SrMgAsCl in #160 was studied in PET-OMat-S (machine-learned potential), where its formation energy equals -1.43 eV/atom.
Within SCAN+rVV10, Sc3GaAl2N6 in P3m1 is found to have a formation energy of -1.58 eV/atom.
InGaS3 in #11 was studied in optB88-vdW (remark: doubtful: it includes the strain energy of another functional's geometry), where its formation energy equals -0.72 eV/atom.
Cu2SiSe3 in #36 was studied in PET-OMat-S (machine-learned potential), where its formation energy equals -0.28 eV/atom.
AgSn2Bi3 in #9 was studied in HSE, where its formation energy equals 0.12 eV/atom.
Within GGA-PBEsol, ZnC4H4S4 in #5 is found to have a formation energy of -0.07 eV/atom.
Within HSE, CdZn3SnO6 in R3m is found to have a formation energy of -1.36 eV/atom.
ZrZnCoAl in #216 was studied in RPA@PBEsol (remark: doubtful: it includes the strain energy of another functional's geometry), where its formation energy equals -0.37 eV/atom.
ScLaYAg in P4mm was studied in GGA-PBEsol, where its formation energy equals -0.12 eV/atom.
Within SCAN+rVV10, Ag4TeSe in #4 is found to have a formation energy of -0.07 eV/atom.
Within GGA-PBEsol, Y2Si2CN6 in #71 is found to have a formation energy of -0.84 eV/atom.
CaAlSi in #129 was studied in rSCAN (remark: doubtful: it includes the strain energy of another functional's geometry), where its formation energy equals -0.36 eV/atom.
Within PET-OMAD-S (machine-learned potential), SrPdSb in #187 is found to have a formation energy of -0.90 eV/atom.
La2RuRhGe2 in #115 was studied in PET-OMat-S (machine-learned potential), where its formation energy equals -0.77 eV/atom.
ScPbIO6 in P312 was studied in MACE-MPA-0 (machine-learned potential), where its formation energy equals -1.65 eV/atom.
Within DFT-LDA, ReAlPb in #107 is found to have a formation energy of 0.38 eV/atom.
Within r²SCAN, Ag2In5Al in #139 is found to have a formation energy of 0.11 eV/atom.
AlSiP in P3m1 was studied in r²SCAN, where its formation energy equals -0.44 eV/atom.
W3MoC4 in #25 was studied in HSE (remark: doubtful: it includes the strain energy of another functional's geometry), where its formation energy equals -0.21 eV/atom.
Within rSCAN, RbHgP in P4/nmm (remark: doubtful: it includes the strain energy of another functional's geometry) is found to have a formation energy of -0.22 eV/atom.
Within r²SCAN, BaMg3 in #47 is found to have a formation energy of 0.02 eV/atom.
Within DFT-LDA, Sr4As2BrI in #166 is found to have a formation energy of -1.82 eV/atom.
Within optPBE-vdW, HfZr2N in #71 is found to have a formation energy of -0.98 eV/atom.
CaNiAlSi2 in #119 was studied in r²SCAN, where its formation energy equals -0.53 eV/atom.
Within HSE, K2CrOCl5 in #8 is found to have a formation energy of -1.45 eV/atom.
MgSbO2F in #11 was studied in DFT-LDA (remark: doubtful: it includes the strain energy of another functional's geometry), where its formation energy equals -2.53 eV/atom.
Within MACE-MPA-0 (machine-learned potential), NiIr3 in #221 is found to have a formation energy of 0.07 eV/atom.
SrSn5 in #191 was studied in SOGGA11, where its formation energy equals -0.42 eV/atom.
Within rVV10, BaPdTe in #216 is found to have a formation energy of -1.02 eV/atom.
Within MACE-MPA-0 (machine-learned potential), Nb4B2SnS in #187 is found to have a formation energy of -0.62 eV/atom.
Within DFT-LDA, Zr5TiSi4 in #83 is found to have a formation energy of -0.93 eV/atom.
Within DFT-LDA, Sc4Cu3 in #166 (remark: doubtful: it includes the strain energy of another functional's geometry) is found to have a formation energy of -0.11 eV/atom.